Computed values

DFT (r2SCAN) run on lithium copper sulfide (LiCuS) [Fddd] finished: magnetic moment = 0.00 μB per atom
r2SCAN+U+rVV10 run on CrVI₂Br₂ [C2/c] finished: density = 4.81 g/cm³, energy above competing phases = 93 meV/atom
DFT (r2SCAN) run on scandium titanium germanide (ScTi₆Ge) [P6̄m2] finished: formation energy = -0.09 eV per atom
DFT (r2SCAN) run on sodium zinc antimonide (NaZnSb) [P6₃mc] finished: magnetic moment = 0.00 μB per atom
DFT (r2SCAN) run on Mn₃SbN [P4̄m2], (111)-oriented surface finished: work function = 4.45 eV
DFT (r2SCAN) run on spinel MgSc₂Se₄ finished: density = 4.09 g/cm³, energy above competing phases = -6 meV/atom, cohesive energy = 4.67 eV/atom
DFT (r2SCAN) run on sodium scandium selenide (NaScSe₂) [P2₁/m] finished: formation energy = -1.82 eV per atom
DFT (r2SCAN) run on intermetallic ScNi₂Zn [Fm3̄m] finished: bulk modulus = 138 GPa